Calculated properties

Calculations on the Au_In defect in bixbyite indium oxide (S6 site of the In sublattice, no net charge, 1x10^20 defects per cm^3) with r2SCAN + T-matrix and Boltzmann transport (remark: this method missed its lab check) yield a κ_L (300 K, boundary MFP 20 nm) of 3.49 W/(m·K), a κ_L (300 K, boundary MFP 100 nm) of 5.65 W/(m·K) and a κ_L (300 K, boundary MFP 1000 nm) of 9.36 W/(m·K). With r²SCAN, we obtain for an O atom (bonded to 2 Ga and 1 Zn; 2.73 Å from the defect) at an O vacancy with one H 2.6 Å away (charge -1; as H on metal; the missing O was bonded to 1 In, 1 Ga and 1 Zn; the metals nearest to the vacant site are In at 1.5 Å, Ga at 1.6 Å, Ga at 2.6 Å, Ga at 3.5 Å and Ga at 3.6 Å) in InGaZnO4 (amorphous) (remark: not checked against measurements; a learned potential made the glass; the structure isn't a minimum in HSE06; metals trap two of the electrons, and in HSE06 such forms are almost never as stable as charge +1; without the cell's charged background, about 0.2 eV higher per unit of positive charge; with the core hole its sign may differ) an initial-state O 1s core-level binding energy shift relative to the O average in the defect-free film of -0.38 eV and an initial-state O 1s core-level binding energy shift relative to the same atom in the defect-free structure of -0.66 eV. Calculations on vacancy-assisted Be migration in niobium disilicide (No. 180) (substitutional on the Si site, paired with V_Si) with r²SCAN (remark: this method missed its lab check) yield a diffusion activation energy at constant vacancy concentration of 0.95 eV. With B2GP-PLYP-D3(BJ)//ωB97X-D3(BJ), we obtain for W(CO)5⁻ formation by DEA to W(CO)5(py) with loss of pyridine in the gas phase (py: pyridine) (remark: not checked against measurements) a thermochemical threshold E_th(0 K) of -0.31 eV. With DD-PBE0 on HSE06 geometries, we obtain for the C_O–Li_i center in m-hafnium oxide (charge 0, spin 1/2, on the O site with 4 Hf at a mean 2.20 Å, about C1 symmetry, nucleus: O with 4 Hf at 2.16 to 2.28 Å, 2.64 Å from the atom with the most spin) (remark: the sign means little, as η is near 1) a nuclear quadrupole coupling constant of ¹⁷O of 0.42 MHz. Calculations on [Hf(C6H5O3)(OH)(H2O)4]²⁺ in aqueous solution (pentagonal bipyramidal, singlet, ligand bound by 1 carbonyl O and 1 phenolic O; ligand, in any protonation state: maltolate) with B3LYP-D4/C-PCM with 12 explicit outer waters yield a mean Hf–O bond length to the ligand's phenol group of 2.158 angstrom, a d_mean(Hf–O_carbonyl) of 2.229 angstrom, a mean Hf–O(hydroxido) bond length of 2.012 angstrom, a mean Hf–O(water) bond distance of 2.213 angstrom, a number of hydrogen bonds donated to outer-sphere water molecules of 8 and a number of hydrogen bonds accepted from outer-sphere water molecules of 3. With RPBE//rev-vdW-DF2, we obtain for the reaction Ir(cyclo[CCHCHCHCH])* → Ir* + cyclo[CCHCHCHCH]* on Al/Ir-terminated IrAl(110) precovered with 4.9 AlCl per nm² (cell cross-section 1.02 nm^2) (remark: this method puts whole depositions too far uphill; the layer rearranges into a higher form than its reference, and a lower one may exist; an adsorbed state may be short-lived) a ΔE of reaction with adsorbates at infinite separation of 0.87 eV. Calculations on the etch step (*Ge)GeH(OH)2 + H2O(g) → *GeH + GeH(OH)3(g) (H2O breaking the last Ge-Ge back bond) on Ge(111), with one H on each top Ge atom (1.25 nm² cell) with HSE06-D3(BJ)//r2SCAN+rVV10 (remark: its k-points omit Γ, so the gap may be too wide) yield a calculated initial thin-slab band gap including surface states of 1.82 eV, an E_HOMO − E_vac of the slab before reaction of -4.92 eV, a slab LUMO energy vs. vacuum before the reaction step of -3.10 eV, a calculated energy gap E_g of the thin slab with its surface states at the transition state of 1.78 eV, a calculated E_g (thin slab with surface states, after the step, any gaseous product desorbed) of 1.82 eV and an E_HOMO − E_vac of the slab (after the step, any gaseous product desorbed) of -4.87 eV. With RPBE on rescaled rev-vdW-DF2 geometries, we obtain for S in place of one Si atom 4.5 Å below the Mo/Si-terminated tetragonal MoSi2(110) surface (remark: the same calculation in rev-vdW-DF2 missed its lab check on pure metals) a substitutional formation energy E_f (μ_S from gaseous H2S minus H2, μ_Si from bulk solid Si) of 1.71 eV. Calculations on the reaction WCl4* → WCl3* + Cl* (further dissociation; following WCl5 → WCl4* + Cl*; the grafted W is bonded to four Rh of the surface) on bare Rh(111) (0.99 nm² cell) with rev-vdW-DF2//r2SCAN+rVV10 (remark: not checked against measurements; its electronic state is in doubt; other bonds change too; r2SCAN+rVV10's magnetism here may be an artefact) yield an activation energy for the back reaction of 0.25 eV. Calculations on CH3CHCHN(CH3)CH3 adsorbed on Al-terminated Ni2Al3(10-11) with r2SCAN+rVV10//rev-vdW-DF2 (remark: the same calculation in rev-vdW-DF2 missed its lab check on binding energies) yield an adsorption Gibbs free energy ΔG_ads(T, p) at T = 200 °C and p = 10 Pa, harmonic approximation of -0.86 eV, an adsorption Gibbs free energy ΔG_ads(T, p) at T = 300 °C and p = 10 Pa, harmonic approximation of -0.54 eV and an adsorption Gibbs free energy ΔG_ads(T, p) at T = 400 °C and p = 10 Pa, harmonic approximation of -0.24 eV. With binary-encounter-Bethe (BEB) theory on G0W0 levels//ωB97X-D3(BJ), we obtain for gaseous Sn(iPr)(NMe2)3 (name: tris(dimethylamido)(isopropyl)tin) (remark: not checked against measurements) a 50 eV total electron ionisation (EI) cross-section of 37.9 Å², a 70 eV total electron ionisation (EI) cross-section of 39.8 Å², a 100 eV total electron ionisation (EI) cross-section of 38.3 Å², a 200 eV total electron ionisation (EI) cross-section of 30.0 Å², a 500 eV total electron ionisation (EI) cross-section of 17.4 Å² and a 1000 eV total electron ionisation (EI) cross-section of 10.5 Å². With HSE06-D3(BJ)//r2SCAN+rVV10, we obtain for the reaction Sc* + 3 F* + HCOOH(g) → Sc vacancy + ScF2(HCOO)(g) + HF(g) at a top Sc atom (originally bonded to 6 F) on ScF3(100) at its sixfold site (1.62 nm² cell) (remark: r2SCAN+rVV10 missed its lab check on which materials etch; includes a rearrangement of the surface; the vacancy's form may be peculiar to r2SCAN+rVV10) a ΔE_rxn per atom removed (overall reaction) of 4.70 eV. Calculations on gaseous AlCl(OSiMe3) (name: chloro(trimethylsiloxo)aluminium) with binary-encounter-Bethe (BEB) theory on Hartree-Fock orbitals with an ωB97M-V threshold (remark: this method missed its lab check) yield a peak electron-impact TICS of 18.7 Å². With r²SCAN, we obtain for the substitutional-interstitial Si-O pair (Si on the Al site) in ruthenium aluminide (No. 221) (CsCl-structured host, 108-site supercell, separation 1.74 Å, disjoint first-neighbour shells, local environment of O: 1 Al, 4 Ru) a nearest O–Al separation of 1.93 angstrom. With r2SCAN+rVV10, we obtain for the band of the O-H stretch of hydrogen-bonded OH bonded to Mo (one mode per cell) at the reacting site before the step O-MoCl3(OH)* + H2O → O-MoCl2(OH)2* + HCl (earlier: MoCl5 binds at O-H and loses Cl as HCl, then H2O replaces the grafted group's Cl with OH, releasing HCl) on α-cristobalite SiO2(101) with a single-silanol density of 4.9 nm⁻² (supercell cross-section 1.6 nm²) (remark: such values missed their lab check in r2SCAN+rVV10; rough for a hydrogen-bonded group) an anharmonicity-corrected wavenumber (Morse model) of 2755 cm-1. With DD-PBE0 on HSE06 geometries, we obtain for the Co_Al defect in wurtzite aluminum nitride (charge 0, spin 2, about Cs symmetry, nucleus: Co with 4 N at 1.93 to 1.96 Å, part of the defect and with the most spin) (remark: not checked against measurements) a ⁵⁹Co nuclear quadrupole coupling constant of 206 MHz. With r²SCAN, we obtain for vacancy-assisted Ag migration in AlOs (No. 221) (substitutional on the Os site, paired with V_Os) (remark: not checked against measurements; an upper bound; activation energies built on it missed their lab check) a migration barrier in all three dimensions of 3.10 eV and a highest saddle-point energy for solute jumps, relative to the most stable solute–vacancy pair of 1.84 eV. With optB88-vdW//rev-vdW-DF2, we obtain for the reaction Ti(CH2)(CH3)Cp2* → Ti(CH3)Cp2* + CH2* on Si-terminated C49-TiSi2(021) (axes a < c < b) (remark: this method puts whole depositions too far uphill) a ΔE of reaction with adsorbates at infinite separation of 0.33 eV. With r2SCAN+rVV10, we obtain for the reaction O-H* + AlMe3 → O-AlMe2* + CH4 (first ligand exchange) on TiN(111) surface with every next-layer N site taken by O and H bound to one O in three (periodic surface cell, 0.93 nm²) (remark: this method missed its lab check on barriers) an activation barrier from the adsorbed state of 0.21 eV, a transition-state energy relative to the separated reactants of -1.49 eV and a ΔE‡_rev (adsorbed products) of 0.76 eV. With HSE06 (relaxed in HSE06), we obtain for a-InGaZnO (In:Ga:Zn = 2:1:3) with one O atom replaced by F (O site originally coordinated by two Zn at 1.88 and 1.92 Å and one In at 2.04 Å) (remark: a learned potential made the glass; not checked against measurements; one site in one model; includes a lasting rearrangement of the glass) a Fermi level, counted upwards from the conduction band minimum, at which the ion takes two electrons and parts into a neutral O vacancy and a distant ion (charge +1) of 0.70 eV. With HSE, we obtain for V_As near the In0.5Ga0.5P/GaAs(001) interface, with the In0.5Ga0.5P pseudomorphic (GaAs side of interface 1, depth 2.1 Å, 4 Ga first neighbours) (remark: one site in one model; a metastable level; this method missed its lab check) a vertical charge transition level above the GaAs VBM (charge +3 → +2) of 0.39 eV, a relaxation energy after the vertical transition from charge +3 to +2 of 0.32 eV, a vertical charge transition level above the GaAs VBM (charge +2 → +3) of -0.34 eV, a relaxation energy after the vertical transition from charge +2 to +3 of 0.41 eV and a mass-weighted structural difference between the equilibrium geometries in charge states +3 and +2 of 4.8 amu^½ Å. With RPBE ΔSCF on r2SCAN+rVV10 geometries, we obtain for a surface Ta atom (bonded to 3 N, and to 2 O and C of the adsorbate; 0.1 Å above the adsorbate-free surface's top heavy atom) beside reacted HCOOH (split into CH2O (on Ta) and O (on Ta)) on bare θ-TaN(0001), ending in Ta (coverage 1.12 per nm²) (remark: its lab check passed, but had no case like this; the surface is metastable, as it has a lower form; its calibration, in a metal, may not carry over; other products may be lower) a Ta 4f7/2 binding energy (referenced to the Fermi level, calibrated to one measured line) of 23.22 eV. Calculations on vacant O site near the junction of HfSiO4 with the (001) surface of Si (2.7 Å into the amorphous HfSiO4 from interface 1, the upper (001) face of Si against HfSiO4, total charge +1, reaction: H in the O vacancy → the vacancy + H on a nearby anion) with r²SCAN (remark: one path at one site in one model; not checked against measurements) yield a forward reaction barrier of 1.92 eV. Calculations on a metal-ferroelectric-metal stack of (001)-oriented Pca2_1 Hf0.5Zr0.5O2 and Si-terminated CoSi2(001) at zero bias (8 cation planes thick, ordered alloy, fluorite-type CoSi2 strained to fit the film, abrupt single-domain model, polarization counted from cubic fluorite, with 1/2 H added for each outermost cation at its top interface, polarized away from the top interface) with RPBE on r2SCAN+rVV10 geometries (remark: not checked against measurements; the electrode is strained by up to 5.1%; includes any change in the interface's reconstruction) yield a hydrogenation energy of the interface relative to the stoichiometric one, referenced to H2 at 0 K, uncorrected of -0.24 eV per H added. Calculations on a Cl atom (in Cl3Zr; bonded to Zr; accepting an H bond from O; one of 3 alike) of the adsorbed product of the step O-H* + ZrCl4 → O-ZrCl3* + HCl on hydroxylated anatase TiO2(001), with 4.7 terminal OH per nm² (coverage 0.78 per nm²) with r2SCAN ΔSCF on r2SCAN+rVV10 geometries (remark: its lab check passed, but had no case like this; the real surface's full reconstruction is left out; the product may have lower forms) yield an E_B(Cl 2p3/2) (adsorbate-free surface E_vac = 0, calibrated to one experimental line) of 204.12 eV. With rev-vdW-DF2, we obtain for solid Ti(C8H14NO2)2(NEt2)2 (C8H14NO2 has SMILES COCCN=C(C)C=C(C)[O-]) (molecular solid, space group: P21/c, formula units per primitive cell: 4, packing: hypothetical, from the Zr analog) (remark: this method missed its lab check on differences between like compounds; this functional's sublimation energies depend on the pseudopotentials) a sublimation energy at 0 K without ZPE of 154.0 kJ/mol, an estimated sublimation enthalpy ΔH_sub at 298 K (static ΔE_sub − 2RT) of 149.0 kJ/mol, a ΔE (crystal → unrelaxed gas-phase molecules) of 165.7 kJ/mol and a ΔE_intra (crystal conformation → relaxed gas-phase conformation) of -11.7 kJ/mol. With rev-vdW-DF2, we obtain for SiH3SiH2SiH2 adsorbed on Si-terminated CoSi2(111) precovered with 1.3 iPr-amd per nm² (1.49 nm² cell, iPr-amd: N,N'-diisopropylacetamidinate) a net adsorbate charge (Bader partitioning of the electron density) of -0.15 e, a ΔΦ (after minus before adsorption) of 0.06 eV and a maximum harmonic vibrational wavenumber of the adsorbate of 2141 cm-1. Calculations on the gas-phase ligand-exchange reaction InHF2 + BH3 → InH2F + BH2F with ωB97X-D3(BJ) yield a reacting In-F bond length in reactant 1 of 1.94 angstrom, a Mayer bond index for the In-F bond that reacts in the first reactant of 0.86, an In Hirshfeld charge (first reactant) of 0.80 e, a B–H bond length (reacting bond, second reactant) of 1.20 angstrom, a MBO of the reacting B–H bond in reactant 2 of 0.98 and a Hirshfeld charge of the boron atom in the second reactant of 0.18 e. Calculations on the gas-phase silylation Cu(dmap)2 + SiHCl3 → Cu(SiCl3)(dmap) + Hdmap (Hdmap: 1-dimethylamino-2-propanol, dmap: 1-dimethylamino-2-propoxide) with ωB97X-D3(BJ) yield a transition-state entropy at 298 K and 1 bar (relative to the separated reactants, doublet path, step 1 of 2) of -180.9 J/(mol K) and a zero-point contribution to the transition-state enthalpy (relative to the separated reactants, doublet path, step 1 of 2) of -3.2 kJ/mol. With r²SCAN, we obtain for Ag solute in zirconium carbide (No. 225) (Δμ_i ≤ 0 and vacancy E_f ≥ 0 as the only bounds on the rich limits, no limits from other compounds) (remark: this method missed its lab check) an equilibrium activation energy for diffusion by the C vacancy mechanism, relative to its most stable site (Zr-rich limit) of 3.29 eV and a Q (V_C mechanism, equilibrium, C-rich, from the most stable site) of 4.43 eV. Calculations on an In atom (bonded to 5 O; 3.60 Å from the defect) at an O vacancy (charge 0; the missing O was bonded to 3 In; nearest metals In at 1.5 Å, In at 2.2 Å, In at 2.6 Å, In at 3.5 Å and Zn at 3.5 Å) in amorphous In-Ga-Zn oxide (In:Ga:Zn = 5:1:6) with HSE06 on r2SCAN geometries (remark: such values missed their lab check, which had only other elements; a learned potential made the glass; includes a lasting rearrangement of the glass) yield a C_Q (e²qQ/h) of ¹¹⁵In of -368 MHz.